| Crystal | Case | Method | Remark | Result |
|---|---|---|---|---|
| amorphous In-Ga-O with In:Ga = 3:1 | O atom (of those within 4 Å) whose 1s level changes most at an O vacancy (charge +2) | LAK with a full core hole on r²SCAN geometries | such values missed their lab check; a learned potential made the glass; some sites aren't minima in HSE06; some sites include a lasting rearrangement of the glass | site-to-site variation (1σ) in the O K-edge XAS centroid energy across 35 sites 0.30 eV; centre of gravity of the oxygen K-edge absorption spectrum in the range 528–548 eV (broadened by 1 eV, calibrated to the experimental ZnO peak), mean for the 7 sites with 2 In and 1 Ga nearest neighbours 538.48 eV; centre of gravity of the oxygen K-edge absorption spectrum in the range 528–548 eV (broadened by 1 eV, calibrated to the experimental ZnO peak), mean for the 6 sites with 2 In and 2 Ga nearest neighbours 538.46 eV; centre of gravity of the oxygen K-edge absorption spectrum over 528–548 eV, with 1 eV broadening and calibration to the measured peak of ZnO, averaged across the 6 sites with 3 In as bonded neighbours 538.27 eV; centre of gravity of the oxygen K-edge absorption spectrum in the range 528–548 eV (broadened by 1 eV, calibrated to the experimental ZnO peak), mean for the 6 sites with 3 In and 1 Ga nearest neighbours 538.23 eV; centre of gravity of the oxygen K-edge absorption spectrum over 528–548 eV, with 1 eV broadening and calibration to the measured peak of ZnO, averaged across the 8 sites with 4 In as bonded neighbours 538.04 eV |
| amorphous In-Ga-Zn oxide (In:Ga:Zn = 2:3:1) | O atom (of those within 4 Å) whose 1s level changes most at an O vacancy (charge 0) | r²SCAN with a full core hole | such values missed their lab check; a learned potential made the glass; some sites may ionize in a larger cell; some sites include a lasting rearrangement of the glass | site-to-site variation (1σ) in the O K-edge XAS centroid energy across 32 sites 0.30 eV; centre of gravity of the oxygen K-edge absorption spectrum in the range 528–548 eV (broadened by 1 eV, calibrated to the experimental ZnO peak), mean for the 6 sites with 2 In and 1 Ga nearest neighbours 538.49 eV; normalized first moment of the O K-edge absorption spectrum over 528–548 eV (1 eV broadening, calibrated to the measured ZnO peak, 3-site average for O bound to 2 In, 1 Ga and 1 Zn) 538.53 eV; centre of gravity of the oxygen K-edge absorption spectrum in the range 528–548 eV (broadened by 1 eV, calibrated to the experimental ZnO peak), mean for the 3 sites with 3 In and 1 Zn nearest neighbours 538.23 eV; centre of gravity of the oxygen K-edge absorption spectrum in the range 528–548 eV (broadened by 1 eV, calibrated to the experimental ZnO peak), mean for the 5 sites with 1 In and 2 Ga nearest neighbours 538.73 eV; normalized first moment of the O K-edge absorption spectrum over 528–548 eV (1 eV broadening, calibrated to the measured ZnO peak, 4-site average for O bound to 1 In, 1 Ga and 1 Zn) 538.33 eV |